Calculated properties

Formula & Space group & System & Theory & Result & experiment \\
\hline
Pb3Sn2Se5 & Immm, orthorhombic & - & HSE & computed smallest valence-to-conduction band gap at the same k-point 0.277 eV & - \\
BaLa2Se3 & P-3m1, trigonal & - & PET-MAD-S 1.6 (machine-learned potential) & heat of formation -2.30 eV per atom & - \\
Be2ZnCdSe4 & Pm & - & r²SCAN & static dielectric constant 9.1 & - \\
GaAlP2 & P3m1 & +3% uniaxial strain along [11-20], other dimensions held & r²SCAN & total energy per atom referenced to zero strain 9.008 meV atom⁻¹; uniaxial stress (+ tensile, − compressive) 4.691 GPa & - \\
MgLaCuP2 & P3m1, trigonal & - & r²SCAN & computed smallest valence-to-conduction band gap at the same k-point 1.428 eV & - \\
Zr2GaC & C2/m, monoclinic & - & r²SCAN & a 5.770 angstrom; b-axis lattice constant 3.331 angstrom; lattice parameter c 7.278 angstrom; volumetric mass density 6.503 g/cm^3; mean nearest-neighbour distance 2.466 angstrom; mean separation ⟨d⟩ between gallium and its 12 closest neighbors 3.141 angstrom & - \\
AgPN2 & I-42d, tetragonal & at 12 GPa & r²SCAN & volume change -5.230 % & - \\
RbBaBi & P6_3/mmc, hexagonal & - & HSEsol & computed band gap 0.47 eV & - \\
β-ZrSi & Cmcm & +2.4% uniaxial strain along [010], other dimensions held & r²SCAN & mean density of states in a window of roughly ±0.2 eV centred on EF 0.277 states/eV per atom; Fermi-surface average of vF 5.219 10⁵ m/s; total energy per atom referenced to zero strain 9.994 meV atom⁻¹; uniaxial stress (+ tensile, − compressive) 7.313 GPa & - \\
ordered GaP0.5Sb0.5 & I-42d, tetragonal & - & HSE & computed band gap 1.57 eV & - \\
Al2HfO5 & C2/c & - & r²SCAN & hole effective mass mh* harmonically averaged over directions 1.287 m_e & - \\
BaCl2 & P-62m & - & r²SCAN & volumetric mass density 3.914 g/cm^3; mean nearest-neighbour distance 3.157 angstrom; a 8.105 angstrom; lattice parameter c 4.658 angstrom; mean separation ⟨d⟩ between chlorine and its 4 closest neighbors 3.229 angstrom & a = 8.113, c = 4.675 Å (hexagonal); BaCl2 (Pnma): density 3.86 g/cm³ (anhydrous) \\